{"compound": "PbZn15Ge16O48", "space_group": "No. 146", "method": "DFT-r2SCAN", "largest principal effective mass of holes [m0]": 13.32, "vertical energy spacing from the valence band edge to the next band below [eV]": 1.82, "smallest energy separation to the next band among states near the valence band maximum [eV]": 1.71, "depth of the highest opposite-spin valence state below the valence band maximum [eV]": 0.00}
{"compound": "Rb2PtC2", "space_group": "No. 164", "method": "DFT-r2SCAN", "remark": "or more", "largest principal effective mass of holes [m0]": 50}
{"compound": "Ca2CdS3", "space_group": "Fdd2", "method": "DFT-r2SCAN", "remark": "or more", "largest principal effective mass of holes [m0]": 50}
{"compound": "MgZnO2", "space_group": "No. 156", "method": "a calculation of effective masses (r2SCAN on HSE06's structure, without spin-orbit coupling)", "largest principal effective mass of holes [m0]": 22.88, "valence-band DOS effective mass [m0]": 4.70, "vertical energy spacing from the valence band edge to the next band below [eV]": 0.00, "smallest energy separation to the next band among states near the valence band maximum [eV]": 0.00, "depth of the highest opposite-spin valence state below the valence band maximum [eV]": 0.00}
{"compound": "chalcopyrite BeSiAs2", "space_group": "I-42d", "method": "DFT-r2SCAN", "largest principal effective mass of holes [m0]": 0.36, "vertical energy spacing from the valence band edge to the next band below [eV]": 0.02, "smallest energy separation to the next band among states near the valence band maximum [eV]": 0.00, "depth of the highest opposite-spin valence state below the valence band maximum [eV]": 0.00}
{"compound": "brownmillerite Sr2In2O5", "space_group": "No. 46", "method": "r2SCAN+rVV10", "remark": "or more", "largest principal effective mass of holes [m0]": 50}
{"compound": "Sr16Rh8Ta7SbO48", "space_group": "No. 87", "method": "DFT-r2SCAN", "largest principal effective mass of holes [m0]": 3.27, "vertical energy spacing from the valence band edge to the next band below [eV]": 0.00, "smallest energy separation to the next band among states near the valence band maximum [eV]": 0.00, "depth of the highest opposite-spin valence state below the valence band maximum [eV]": 0.00}
{"compound": "TbH2Br", "space_group": "No. 166", "method": "DFT-r2SCAN", "remark": "or more", "largest principal effective mass of holes [m0]": 50}
{"compound": "Bi2Zr4O11", "space_group": "C2/c", "method": "DFT-r2SCAN", "largest principal effective mass of holes [m0]": 13.35, "vertical energy spacing from the valence band edge to the next band below [eV]": 0.11, "smallest energy separation to the next band among states near the valence band maximum [eV]": 0.00, "depth of the highest opposite-spin valence state below the valence band maximum [eV]": 0.00}
{"compound": "Mg4VO5", "space_group": "I4/m", "method": "r2SCAN+rVV10", "remark": "or more", "largest principal effective mass of holes [m0]": 50}
{"compound": "Mg2GeSiN4", "space_group": "No. 31", "method": "a calculation of effective masses (r2SCAN on HSE06's structure, without spin-orbit coupling)", "remark": "or more", "largest principal effective mass of holes [m0]": 50}
{"compound": "HfTeO5", "space_group": "No. 9", "method": "DFT-r2SCAN", "remark": "or more", "largest principal effective mass of holes [m0]": 50}